Ru(0001) (clean surface), surface Ru atom (bonded to 9 Ru, and to Hf of the adsorbate; level with the adsorbate-free surface's top heavy atom) beside the adsorbed product of the step HfCl4 → HfCl3* + Cl*, coverage 0.99 × 10¹⁴ cm⁻²; r2SCAN+rVV10 (remark: the product may have lower forms); smallest bonded Ru–Ru distance 2.58 angstrom; largest bonded Ru–Ru distance 2.79 angstrom; r(Ru_surf–Hf_ads) 2.53 angstrom